## LiAsTe₂ (Cc)
r²SCAN+rVV10 results
formation energy: -0.42 eV per atom